First-principles data

PBEsol gives Mn6ZnGeC2 (P4/mmm) a stiffness matrix element C13 of 86.96 GPa, a stiffness matrix element C33 of 347.2 GPa, a stiffness matrix element C44 of 68.91 GPa and a maximum atom-resolved spin moment of 2.116 μ_B. PBEsol+D3(BJ) predicts that CaBe₂CS (P3m1) (+3.6% biaxial strain in the (0001) plane) (remark: doubtful; without LO-TO splitting) has a highest phonon wavenumber at q = 0 (without LO–TO splitting) of 867 cm⁻¹. PBE predicts that AuZn2Ga2 (Ccc2) (-1.5% biaxial strain in the (010) plane) (remark: doubtful) has a perpendicular strain ε_⊥ along the (010) normal of 1.625 %. optB88-vdW gives ordered PtS₀.₇₅Se₁.₂₅ (P3m1) a stiffness matrix element C33 of 28.47 GPa, a stiffness matrix element C44 of 23.22 GPa and a Poisson's ratio (Voigt–Reuss–Hill average) of 0.234. MACE-MPA-0 (machine-learned potential) gives MnAl2B6 (C2/m) a Hill shear modulus of 110.5 GPa and an aggregate Young's modulus Y (VRH) of 288.3 GPa. SevenNet-l3i5 (machine-learned potential) predicts that Sr2RuSnO6 (I4/m) (remark: not the ground state) has a formation energy per atom of -1.95 eV atom⁻¹. MACE-MPA-0 (machine-learned potential) predicts that B2TaNbO8 (I-4m2) has a formation energy per atom of -2.75 eV atom⁻¹. WC predicts that SrCo₂ZrO₆ (P4/mmm) (at 12 GPa) (remark: doubtful) has an average DOS within approximately ±0.2 eV of the Fermi level of 0.332 states/eV per atom. PBE predicts that Sr₂AsNbO₆ (P4/mmm) (on the lattice of Sr2SbNbO6) has an average DOS within approximately ±0.2 eV of the Fermi level of 0.064 states/eV per atom. r2SCAN predicts that Zn₅SSe₂Te₂ (Imm2) (-1.6% uniaxial strain along [100]) has a cell parameter a of 4.042 angstrom, a b-axis length of 4.109 angstrom, a c-axis length of 29.03 angstrom, a ρ of 5.318 g/cm³, a mean nearest-neighbour (NN) spacing of 2.468 angstrom and a min. Te–1NN distance of 2.596 angstrom. PET-OMAD-S (machine-learned potential) gives Pd₂Ge (P6₃/mmc) (at 6 GPa) an average volume per atom of 14.1 Å^3/atom. PBEsol gives InAl5N5Sb (P3m1) (+1% biaxial strain in the (0001) plane) (remark: doubtful) an average DOS within approximately ±0.4 eV of the Fermi level of 0.134 states/eV per atom. GW (G0W0 from PBEsol) predicts that ordered Sn₀.₅Si₀.₅O₂ (Cmmm) has a calculated electronic band gap of 4.17 eV. Experiment gives TaC (Fm-3m) a bulk modulus of 330 GPa. PBEsol predicts that zincblende TaC has a B_0 of 238 GPa. PBEsol predicts that HfZr₂NbO₈ (P4̄m2) (-1.5% biaxial strain in the (110) plane) has a cell parameter a of 3.552 angstrom, a c-axis length of 10.07 angstrom, a ρ of 7.610 g/cm³, a mean nearest-neighbour (NN) spacing of 2.063 angstrom, a min. Zr–1NN distance of 2.072 angstrom and a longest Zr–neighbour distance in the first coordination sphere of 2.074 angstrom. SevenNet-0 (machine-learned potential) predicts that TiMoB₃ (Cmcm) has a B_0 of 273 GPa.